Q: What does r²SCAN give for rhenium replacing titanium (ReTi) in anatase O₂Ti (I4₁/amd) (remark: the spin is unsure)?
A: The m_loc(Re), q = 0, PAW-sphere projection is 2.22 μB.